At the DFT (PBEsol) level, AgZn3 [P63/mmc] shows a ρph(300 K) along the most conductive axis of 4.60 micro-ohm cm, a ratio of the largest to the smallest principal resistivity of 1.09, a phonon contribution to the electrical resistivity at 77 K (Ziman formula) of 0.94 micro-ohm cm, a phonon-limited (1/ρ)(dρ/dT) at T = 300 K of 0.35 % per K, an electron momentum relaxation time at 300 K (Drude model) of 12.5 fs and a plasma frequency (PBEsol) of 8.95 eV.